Simulation summary

DFT-PBEsol run on K2NaLi3Ni2O4 (C222) (remark: doubtful: the cell and its end members may not have kept one structure) finished: mixing energy relative to KNa2NiO2 and KLi2NiO2 in the I4/mmm structure = 12.52 meV per atom
DFT-PBEsol run on Hf2ZnN, (11-20) slab, about 10 Å thick (on the ordered crystal's own axes), with Mg for the outermost Zn finished: density of states within about 0.2 eV of the Fermi energy = 0.516 states/eV per atom
SCAN+rVV10 run on ordered PbS0.25Se0.5Te0.25 (R3m), neutral selenium on the tellurium site (SeTe), 32-atom cell, from the pure elements (remark: doubtful: it includes the strain energy of another functional's geometry) finished: formation enthalpy = -0.34 eV
DFT-PBEsol run on BaPd2P2 (Cmme), Pt substituting for Pd (4-fold site), 1 in 12 finished: unit cell dimension a = 6.148 Å, lattice parameter b = 6.171 Å, lattice parameter c = 9.838 Å, average distance from the dopant site to its 4 nearest neighbors = 2.461 Å, ΔV_atom/V_atom = 0.156 %